First-principles data

orthorhombic CsScNpS₅ (space group Cmcm, No. 63); r2SCAN+rVV10; V/N: 25.5 Å³ per atom
orthorhombic CePdSn (space group Pnma, No. 62); DFT-r2SCAN; bulk modulus K: 82 GPa
Ba5Ca7 (space group Pmm2); DFT-r2SCAN; Ba 5p orbital occupancy per atom: 6.0; centroid of the occupied Ba 5p PDOS (EF = 0): -14.45 eV
NaCSO3Cl3·H2O (space group P21/c); r2SCAN+rVV10; E_above_hull: 138 meV per atom; cohesive energy Ec: 3.75 eV per atom; ρ_calc: 2.22 g/cm^3